{"compound": "GaIn2As2Sb", "space_group": "I-4m2", "method": "PET-OMAD-S (machine-learned potential)", "elastic tensor component C44 [GPa]": 30.04, "Hill-averaged Poisson ratio": 0.301, "Vickers hardness predicted by an empirical model [GPa]": 3.432, "longitudinal sound velocity vl (polycrystalline) [km/s]": 3.780, "transverse sound velocity vt of the polycrystalline aggregate [km/s]": 2.018, "Debye temperature from elastic wave velocities [K]": 220.2}
{"compound": "TiAgAl5", "space_group": "P4/mmm", "method": "EAM (force field)", "elastic tensor component C44 [GPa]": 33.55, "Hill-averaged Poisson ratio": 0.362, "longitudinal sound velocity vl (polycrystalline) [km/s]": 5.675, "transverse sound velocity vt of the polycrystalline aggregate [km/s]": 2.636, "Debye temperature from elastic wave velocities [K]": 334.3}
{"compound": "AuCoTe2", "space_group": "P63/mmc", "method": "PBEsol", "elastic tensor component C44 [GPa]": 9.10, "Hill-averaged Poisson ratio": 0.376, "longitudinal sound velocity vl (polycrystalline) [km/s]": 3.355, "transverse sound velocity vt of the polycrystalline aggregate [km/s]": 1.498, "Debye temperature from elastic wave velocities [K]": 176.1}
{"compound": "Cd2Hg2Se3Te", "space_group": "R3m", "method": "PBEsol", "elastic tensor component C44 [GPa]": 12.38, "Hill-averaged Poisson ratio": 0.366, "longitudinal sound velocity vl (polycrystalline) [km/s]": 3.129, "transverse sound velocity vt of the polycrystalline aggregate [km/s]": 1.438, "Debye temperature from elastic wave velocities [K]": 155.4}
{"compound": "In3Al4P4As3", "space_group": "R3m", "method": "PET-OMat-S (machine-learned potential)", "elastic tensor component C44 [GPa]": 31.48, "Hill-averaged Poisson ratio": 0.268, "Vickers hardness predicted by an empirical model [GPa]": 5.369, "longitudinal sound velocity vl (polycrystalline) [km/s]": 5.359, "transverse sound velocity vt of the polycrystalline aggregate [km/s]": 3.016, "Debye temperature from elastic wave velocities [K]": 344.9}
{"compound": "CaLaNi", "space_group": "I4mm", "method": "MACE-MPA-0 (machine-learned potential)", "elastic tensor component C44 [GPa]": 9.06, "Hill-averaged Poisson ratio": 0.302, "longitudinal sound velocity vl (polycrystalline) [km/s]": 3.219, "transverse sound velocity vt of the polycrystalline aggregate [km/s]": 1.713, "Debye temperature from elastic wave velocities [K]": 186.3}
{"compound": "Ba2ZrS2Te2", "space_group": "I4/mmm", "method": "PBEsol", "elastic tensor component C44 [GPa]": 12.17, "Hill-averaged Poisson ratio": 0.292, "longitudinal sound velocity vl (polycrystalline) [km/s]": 3.933, "transverse sound velocity vt of the polycrystalline aggregate [km/s]": 2.132, "Debye temperature from elastic wave velocities [K]": 226.7}
{"compound": "InAlPAs", "space_group": "P-4m2", "method": "PET-OMAD-S (machine-learned potential)", "elastic tensor component C44 [GPa]": 42.07, "Hill-averaged Poisson ratio": 0.293, "Vickers hardness predicted by an empirical model [GPa]": 4.870, "longitudinal sound velocity vl (polycrystalline) [km/s]": 5.081, "transverse sound velocity vt of the polycrystalline aggregate [km/s]": 2.747, "Debye temperature from elastic wave velocities [K]": 316.2}
{"compound": "Ti2GaC", "space_group": "R3m", "method": "PET-MAD-S 1.6 (machine-learned potential)", "elastic tensor component C44 [GPa]": 90.68, "Hill-averaged Poisson ratio": 0.214, "longitudinal sound velocity vl (polycrystalline) [km/s]": 6.985, "transverse sound velocity vt of the polycrystalline aggregate [km/s]": 4.215, "Debye temperature from elastic wave velocities [K]": 580.6}
{"compound": "Mg2BeHgS4", "space_group": "R3m", "method": "PET-OMat-S (machine-learned potential)", "elastic tensor component C44 [GPa]": 17.36, "Hill-averaged Poisson ratio": 0.352, "longitudinal sound velocity vl (polycrystalline) [km/s]": 4.752, "transverse sound velocity vt of the polycrystalline aggregate [km/s]": 2.272, "Debye temperature from elastic wave velocities [K]": 272.5}
{"compound": "ScCuMnGe2", "space_group": "I-4m2", "method": "HSE06", "remark": "doubtful", "elastic tensor component C44 [GPa]": 36.55, "Hill-averaged Poisson ratio": 0.304, "longitudinal sound velocity vl (polycrystalline) [km/s]": 4.971, "transverse sound velocity vt of the polycrystalline aggregate [km/s]": 2.636, "Debye temperature from elastic wave velocities [K]": 342.5}
{"compound": "TaPt", "space_group": "P4/mmm", "method": "PET-OMAD-S (machine-learned potential)", "elastic tensor component C44 [GPa]": 146.9, "Hill-averaged Poisson ratio": 0.281, "longitudinal sound velocity vl (polycrystalline) [km/s]": 4.490, "transverse sound velocity vt of the polycrystalline aggregate [km/s]": 2.477, "Debye temperature from elastic wave velocities [K]": 327.1}
{"compound": "In2Al5P7", "space_group": "I-4m2", "method": "PET-OMat-S+D3(BJ) (machine-learned potential)", "elastic tensor component C44 [GPa]": 53.34, "Hill-averaged Poisson ratio": 0.284, "Vickers hardness predicted by an empirical model [GPa]": 6.177, "longitudinal sound velocity vl (polycrystalline) [km/s]": 6.522, "transverse sound velocity vt of the polycrystalline aggregate [km/s]": 3.581, "Debye temperature from elastic wave velocities [K]": 426.7}
{"compound": "CsCl3", "space_group": "R-3m", "method": "MACE-MPA-0 (machine-learned potential)", "elastic tensor component C44 [GPa]": 5.54, "Hill-averaged Poisson ratio": 0.274, "longitudinal sound velocity vl (polycrystalline) [km/s]": 2.638, "transverse sound velocity vt of the polycrystalline aggregate [km/s]": 1.472, "Debye temperature from elastic wave velocities [K]": 148.9}
{"compound": "Mg5Se2Te3", "space_group": "R3m", "method": "MACE-MPA-0+D3(BJ) (machine-learned potential)", "elastic tensor component C44 [GPa]": 11.36, "Hill-averaged Poisson ratio": 0.368, "longitudinal sound velocity vl (polycrystalline) [km/s]": 4.276, "transverse sound velocity vt of the polycrystalline aggregate [km/s]": 1.956, "Debye temperature from elastic wave velocities [K]": 211.0}
{"compound": "AgCo2BO4", "space_group": "I-42m", "method": "PET-OMat-S (machine-learned potential)", "remark": "not the ground state", "elastic tensor component C44 [GPa]": 58.17, "Hill-averaged Poisson ratio": 0.356, "longitudinal sound velocity vl (polycrystalline) [km/s]": 5.909, "transverse sound velocity vt of the polycrystalline aggregate [km/s]": 2.790, "Debye temperature from elastic wave velocities [K]": 423.8}
{"compound": "stannite Cu2HgSnTe4", "method": "PET-OMAD-S (machine-learned potential)", "elastic tensor component C44 [GPa]": 23.70, "Hill-averaged Poisson ratio": 0.346, "longitudinal sound velocity vl (polycrystalline) [km/s]": 3.248, "transverse sound velocity vt of the polycrystalline aggregate [km/s]": 1.577, "Debye temperature from elastic wave velocities [K]": 170.5}
{"compound": "CuTlSe2", "space_group": "P-4m2", "method": "LDA", "elastic tensor component C44 [GPa]": 28.83, "Hill-averaged Poisson ratio": 0.360, "longitudinal sound velocity vl (polycrystalline) [km/s]": 3.526, "transverse sound velocity vt of the polycrystalline aggregate [km/s]": 1.650, "Debye temperature from elastic wave velocities [K]": 191.1}
{"compound": "Ti2WCu6", "space_group": "P6/mmm", "method": "PET-MAD-S 1.6 (machine-learned potential)", "elastic tensor component C44 [GPa]": 32.04, "Hill-averaged Poisson ratio": 0.323, "longitudinal sound velocity vl (polycrystalline) [km/s]": 4.962, "transverse sound velocity vt of the polycrystalline aggregate [km/s]": 2.539, "Debye temperature from elastic wave velocities [K]": 360.4}
{"compound": "Zr2RuHg", "space_group": "P4/mmm", "method": "PET-MAD-S 1.6 (machine-learned potential)", "elastic tensor component C44 [GPa]": 11.65, "Hill-averaged Poisson ratio": 0.414, "longitudinal sound velocity vl (polycrystalline) [km/s]": 3.776, "transverse sound velocity vt of the polycrystalline aggregate [km/s]": 1.443, "Debye temperature from elastic wave velocities [K]": 180.8}
{"compound": "In3Ga2AlSb6", "space_group": "P-4m2", "method": "PET-OMat-S (machine-learned potential)", "elastic tensor component C44 [GPa]": 28.68, "Hill-averaged Poisson ratio": 0.273, "Vickers hardness predicted by an empirical model [GPa]": 3.240, "longitudinal sound velocity vl (polycrystalline) [km/s]": 3.645, "transverse sound velocity vt of the polycrystalline aggregate [km/s]": 2.037, "Debye temperature from elastic wave velocities [K]": 210.0}
{"compound": "NaHgSbO4", "space_group": "I-4", "method": "HSE06", "remark": "doubtful: it relaxed to a cell whose proportions differ from the given one's by over 8%", "elastic tensor component C44 [GPa]": 11.00}
{"compound": "SrCd5", "space_group": "P6/mmm", "method": "PET-OMAD-S (machine-learned potential)", "elastic tensor component C44 [GPa]": 5.27, "Hill-averaged Poisson ratio": 0.375, "longitudinal sound velocity vl (polycrystalline) [km/s]": 2.700, "transverse sound velocity vt of the polycrystalline aggregate [km/s]": 1.206, "Debye temperature from elastic wave velocities [K]": 139.3}
{"compound": "Ga8PAs5Sb2", "space_group": "R3m", "method": "PBEsol", "elastic tensor component C44 [GPa]": 34.71, "Hill-averaged Poisson ratio": 0.254, "Vickers hardness predicted by an empirical model [GPa]": 5.707, "longitudinal sound velocity vl (polycrystalline) [km/s]": 4.666, "transverse sound velocity vt of the polycrystalline aggregate [km/s]": 2.678, "Debye temperature from elastic wave velocities [K]": 308.0}